Computed values

We ran r²SCAN+U on Ca3Mn2W2O12 (P1) and found that its n-type DOS effective mass is 3.4 m_0, its electron effective density of states (Nc) at 300 K is 1.5e+20 cm^-3, its ΔE to next CB (same spin) is 0.39 eV, its hole effective mass is 5.4 m_0, its DOS effective mass m*_DOS (holes) is 5.1 m_0 and its effective density of states at the valence band edge at 300 K is 2.9e+20 cm^-3.

When CaLuO(BO3) (Pnma) is calculated with r2SCAN, the B–O nearest-neighbor distance is 1.38 Å, the Lu–O nearest-neighbor distance is 2.16 Å and the Ca–O nearest-neighbor distance is 2.23 Å.

We ran r2SCAN on Ta2RhC (R-3m) and found that its ΔE_f is -0.6 eV atom⁻¹.

We ran r2SCAN on GdSiO (R-3m) and found that its average QTAIM charge of Gd is 1.97 e, its average QTAIM charge of Si is -0.58 e and its average QTAIM charge of O is -1.39 e.